Compound & Symmetry & Theory & Plasma frequency ω_p [eV] & v_F,rms [×10⁵ m/s] & λ × ρ_0 [×10⁻¹⁶ Ω m²] & Smallest intraband plasma frequency [eV] & max. plasma freq. [eV] & ρ_0λ along the best axis [×10⁻¹⁶ Ω m²] \\
\hline
Ba3Al2SnGe & Imm2 & DFT (r2SCAN) & 2.00 & 3.77 & 48.6 & 0.62 & 2.74 & 26.9 \\